First-principles data

wurtzite cadmium selenide (P63mc, #186); HSEsol; high-frequency dielectric constant ε∞: 6.13; lowest optical phonon frequency at Γ: 36 1/cm; highest Γ-point phonon frequency including LO–TO splitting: 210 1/cm; vs lab value: electronic permittivity 5.98 (wurtzite, directional average)
ordered Hf0.5Ti0.5O2 (C2/c, #15); r2SCAN; high-frequency dielectric constant ε∞: 5.44; lowest optical phonon frequency at Γ: 122 1/cm; highest Γ-point phonon frequency including LO–TO splitting: 834 1/cm